When BaMgB2O5 [C2] (-1% biaxial strain in the (100) plane) is calculated with r²SCAN (remark: without LO-TO splitting), the top zone-centre optical mode is 1383 cm-1. When Al5AsSb4 [Imm2] is calculated with HLE16, the m_e* is 0.10 mₑ.